At the DFT (r2SCAN) level, tetragonal MgHgZn2Te4 (No. 115) shows a calculated band gap of 1.21 eV.

According to hybrid DFT (HSE06), rhombohedral CdHgS2 (No. 160) has a calculated band gap of 1.04 eV.